DFT results

- C8H8Cu2N8 (011) surface (P21/c), N-terminated, with N2H beneath, from the bulk band edges: HSE06 valence band maximum below the vacuum level 6.56 eV
- SrMgF4 (Cmc21), (110) surface, ending in F over Sr, from the bulk band edges: HSE06 valence band maximum below the vacuum level 8.94 eV